Simulation summary

Q: What does PET-MAD-S 1.6 (machine-learned potential) give for orthorhombic Hf2ZrTaSi4 (space group #25)?
A: The formation energy is -0.4 eV atom⁻¹.

Task: estimate the MACE-MPA-0 (machine-learned potential) result for rhombohedral dibarium nitride (space group #166) (remark: doubtful: it includes the strain energy of another functional's geometry).
Answer: formation energy -0.4 eV atom⁻¹

Task: estimate the revTPSS result for cubic Rh3Ge (space group #221) (remark: doubtful: it includes the strain energy of another functional's geometry).
Answer: formation energy -0.3 eV atom⁻¹

Task: estimate the DFT-LDA result for SiP (space group C2/m).
Answer: formation energy -0.1 eV atom⁻¹
Measurements on SiP (Cmc21) find a formation enthalpy of -61.9 kJ/mol (298 K).